## tetragonal URu₂Si₂ (100) surface (space group I4/mmm), film thickness 6.2 Å
DFT (LDA) results
remark: not the ground state
electronic DOS in a window of about ±0.2 eV centered on the Fermi energy: 2.090 states/eV per atom
spin polarisation near the Fermi level: 62.54 %
largest single-site spin moment (m_max): 1.885 Bohr magnetons

## AuIn, thin film exposing the (001) face, about 13 Å thick, with silver in place of the outermost indium
DFT (PBEsol) results
electronic DOS in a window of about ±0.2 eV centered on the Fermi energy: 0.339 states/eV per atom